First-principles data

When rhombohedral CdAlSbS [#160] is calculated with MACE-MPA-0+D3(BJ) (machine-learned potential), the formation energy is -0.4 eV per atom.